Compound  System  Method  Remark  Result
bare 4H-SiC(11-20)  Cl atom (in ClH2Si; bonded to Si, and to Si of the surface) of reacted SiH2Cl2 (split into ClH2Si (on C and Si) and Cl (on Si)), coverage 0.93 per nm²  PBEsol ΔSCF on r2SCAN+rVV10 geometries  not checked against measurements; other products may be lower  Cl 2p3/2 XPS chemical shift referenced to the Cl atom bonded to Si in the free SiH2Cl2 molecule -0.48 eV
bare W(110)  Cl atom (in Cl3Ti; bonded to Ti, and to W of the surface; one of 2 alike) of the adsorbed product of the step TiCl4 → TiCl3* + Cl*, coverage 0.88 per nm²  PBEsol ΔSCF on r2SCAN+rVV10 geometries  not checked against measurements; the product may have lower forms  Cl 2p3/2 binding energy shift relative to Cl bonded to Ti in gas-phase TiCl4 (work function of the adsorbate-free surface added) -2.10 eV
hydroxylated monoclinic ZrO2(-111) surface (4.5 bridging OH/nm²)  Cl atom (bonded to Al, and to Zr of the surface; accepting an H bond from O) of intact adsorbed AlMe2Cl, surface concentration Γ = 0.75 nm⁻²  PBEsol ΔSCF on r2SCAN+rVV10 geometries  not checked against measurements; partly dissociated, with a bond stretched by over 18%; a bond of the surface opens  EB(Cl 2p3/2) minus EB of Cl bonded to Al in gaseous AlMe2Cl -2.58 eV
AlN(0001) with 0.75 F per top-layer Al atom  Cl atom (in ClH2Si; bonded to Si, and to Al of the surface) of reacted SiH2Cl2 (split into ClH2Si (on Al and F) and Cl (on Al)), surface concentration Γ = 1.00 nm⁻²  r2SCAN ΔSCF on r2SCAN+rVV10 geometries  not checked against measurements; the slab has an unscreened polarization field; other products may be lower  Cl 2p3/2 XPS chemical shift referenced to the Cl atom bonded to Si in the free SiH2Cl2 molecule 0.66 eV; initial-state component of the Cl 2p3/2 binding energy shift with respect to Cl bound to Si in gaseous SiH2Cl2 2.05 eV; Cl 2p3/2 BE shift due to final-state effects, referenced to Cl bound to Si in SiH2Cl2 vapor -1.39 eV
clean GaAs(110) slab  Cl atom (in Cl2HSi; bonded to Si; one of 2 alike) of reacted SiHCl3 (split into Cl2HSi (on As) and Cl (on Ga)), surface concentration Γ = 0.74 nm⁻²  HSE06 ΔSCF on r2SCAN+rVV10 geometries  not checked against measurements; other products may be lower  Cl 2p3/2 XPS chemical shift referenced to the Cl atom bonded to Si in the free SiHCl3 molecule -1.74 eV
pristine titanium (0001) substrate  Cl atom (in Cl4W; bonded to W, and to 2 Ti of the surface; one of 4 alike) of the adsorbed product of the step WCl5 → WCl4* + Cl*, surface concentration Γ = 0.84 nm⁻²  RPBE ΔSCF on r2SCAN+rVV10 geometries  not checked against measurements; the product may have lower forms  Cl 2p3/2 binding energy shift relative to Cl bonded to H in gas-phase HCl (work function of the adsorbate-free surface added) -3.34 eV
bare Pt(111)  Cl atom (bonded to 3 Pt of the surface) of the adsorbed product of the step SiH2Cl2 → SiH2Cl* + Cl*, coverage 0.94 per nm²  RPBE ΔSCF on r2SCAN+rVV10 geometries  not checked against measurements; the program warned about the relaxation's electronic state; the product may have lower forms  Cl 2p3/2 binding energy shift relative to Cl bonded to Si in gas-phase SiH2Cl2 (work function of the adsorbate-free surface added) -2.34 eV
bare Mo(110)  Cl atom (bonded to W, and to 3 Mo of the surface; one of 2 alike) of intact adsorbed WCl5, coverage 0.89 per nm²  RPBE ΔSCF on r2SCAN+rVV10 geometries  not checked against measurements; at best metastable, as a reacted form is lower  Cl 2p3/2 binding energy shift relative to Cl bonded to H in gas-phase HCl (work function of the adsorbate-free surface added) -3.41 eV
clean NiSi(010) slab (Miller indices referred to the Pnma cell with b shortest)  Cl atom (bonded to Ge, and to Si of the surface) of intact adsorbed GeCl4, surface concentration Γ = 0.89 nm⁻²  PBEsol ΔSCF on r2SCAN+rVV10 geometries  not checked against measurements; the thin slab distorts; the surface is metastable, as it has a lower form; partly dissociated, with a bond stretched by over 18%; at best metastable, as a reacted form is lower  Cl 2p3/2 binding energy shift relative to Cl bonded to Ge in gas-phase GeCl4 (work function of the adsorbate-free surface added) -2.66 eV
clean InAs(110) slab  Cl atom (bonded to In of the surface) of the adsorbed product of the step MoO2Cl2 → MoO2Cl* + Cl*, surface concentration Γ = 0.64 nm⁻²  HSE06 ΔSCF on r2SCAN+rVV10 geometries  not checked against measurements; the product may have lower forms  Cl 2p3/2 XPS chemical shift referenced to the Cl atom bonded to Mo in the free MoO2Cl2 molecule -4.18 eV
In2O3(111) (bixbyite, clean surface)  Cl atom (bonded to 2 In of the surface) of reacted TiCl4 (split into Cl3Ti (on In and O) and Cl (on In)), surface concentration Γ = 0.56 nm⁻²  PBEsol ΔSCF on r2SCAN+rVV10 geometries  not checked against measurements; other products may be lower  Cl 2p3/2 XPS chemical shift referenced to the Cl atom bonded to Ti in the free TiCl4 molecule -2.46 eV
bare, unpassivated (0001) surface of the α polymorph of Al2O3  Cl atom (bonded to W, and to Al of the surface; one of 2 alike) of intact adsorbed WOCl4, surface concentration Γ = 0.73 nm⁻²  PBEsol ΔSCF on r2SCAN+rVV10 geometries  not checked against measurements; partly dissociated, with a bond stretched by over 18%; at best metastable, as a reacted form is lower; a bond of the surface opens  Cl 2p3/2 XPS chemical shift referenced to the Cl atom bonded to W in the free WOCl4 molecule -1.33 eV